{"formula": "Zn4RhIrSi2", "sg": "P-6m2", "case": "(11-20) facet, slab thickness = 4.0 Å", "xc": "PBEsol", "density of states within about 0.2 eV of the Fermi energy [states/eV per atom]": 0.612}
{"formula": "HgTl2Br4", "sg": "C2/m", "case": "(001) facet, slab thickness = 22.2 Å", "xc": "BEEF-vdW", "calculated VBM–CBM gap [eV]": 2.17}